CsRbCu2ZrSe4 in P2; r²SCAN+rVV10 shifted to the HSE06 gap; static refractive index n(0) 2.35; electronic part of the relative permittivity (εel) 5.51; index of refraction n for 589 nm light 2.51; long-wavelength Δn 0.144; birefringence at 589 nm 0.185; V-number 9.9
C13H23N3O3 in P1; r²SCAN+rVV10 shifted to the HSE06 gap; static refractive index n(0) 1.60; electronic part of the relative permittivity (εel) 2.55; index of refraction n for 589 nm light 1.61; long-wavelength Δn 0.043; birefringence at 589 nm 0.047; V-number 55
PdRb2CsCl5 in P4/mbm; r²SCAN+rVV10 shifted to the HSE06 gap; static refractive index n(0) 1.72; electronic part of the relative permittivity (εel) 2.97; index of refraction n for 589 nm light 1.76; long-wavelength Δn 0.071; birefringence at 589 nm 0.083; V-number 25
vanadium(III) phosphate in Pnma; r²SCAN+U shifted to the HSE06 gap; static refractive index n(0) 1.79; electronic part of the relative permittivity (εel) 3.21; index of refraction n for 589 nm light 1.83; long-wavelength Δn 0.074; birefringence at 589 nm 0.078; V-number 26